Simulation summary

- Y<sub>4</sub>AsP<sub>2</sub>Sb (#74), ordered Imma structure with 62% unlike-atom pairs: MACE-MPA-0 (machine-learned potential) shear modulus (Hill average) 51.28 GPa, Young's modulus (Hill average) 125.5 GPa, highest zone-centre vibration of the computed cell 260.3 cm⁻¹, energy relative to the Cmmm order 21.16 meV/atom, Poisson's ratio (Hill average) 0.224, longitudinal speed of sound in a polycrystal 5.339 km/s
- Mg5Zn3 (Cmmm): r²SCAN density 3.559 g/cm³, mean distance to the nearest neighbour 2.839 Å, lattice constant a 7.292 Å, lattice constant b 9.084 Å, lattice constant c 4.474 Å, mean distance from the Zn site to its first shell of neighbours 2.905 Å
- CF3I (Cmce), at 1 GPa: r2SCAN+rVV10 volume 18.0 Å³/atom
- Cs<sub>2</sub>NaSbO<sub>4</sub> (#82): r²SCAN formation energy -1.73 eV/atom
- stannite-type Cu<sub>2</sub>ZnSiTe<sub>4</sub>, -3% uniaxial strain parallel to [110]: HSE volume 26.6 Å³/atom
- YSc<sub>2</sub>Al<sub>2</sub>N<sub>5</sub> (#12), +1% biaxial (001) strain at constant perpendicular cell length: r²SCAN mean distance to the nearest neighbour 2.144 Å, shortest distance from Sc to its first shell of neighbours 2.186 Å, longest distance from Sc to its first shell of neighbours 2.350 Å
- SnZrO<sub>3</sub> (#99), -1% uniaxial strain parallel to [110]: GGA-PBEsol volume 14.1 Å³/atom
- Pd<sub>3</sub>TaTeSe<sub>7</sub> (#6), in the Pt<sub>3</sub>TaTeSe<sub>7</sub> lattice: rVV10 mean distance to the nearest neighbour 2.571 Å, mean distance from the Pd site to its 6 nearest neighbours 2.623 Å
- Ti<sub>2</sub>VMoTe<sub>8</sub> (#25): rev-vdW-DF2 calculated band gap 0.00 eV
- CoNi6Sb (P4/mmm): PET-OMat-S (machine-learned potential) lowest optical phonon at the zone centre (negative if imaginary) 108.9 cm⁻¹
- cubic KCdF<sub>3</sub>: r2SCAN+rVV10 onset of strong absorption (10 per μm) 5.969 eV, reflectance at 589 nm 3.717 %, refractive index at 589 nm 1.478, extinction coefficient at 589 nm 0.000, refractive index at 193 nm 1.740, extinction coefficient at 193 nm 0.277 [measured: KCdF3 (Pnma): refractive index 1.46 (at 589 nm)]
- Y<sub>2</sub>AgGe<sub>6</sub> (#38): SevenNet-l3i5 (machine-learned potential) lowest optical phonon at the zone centre (negative if imaginary) -84.09 cm⁻¹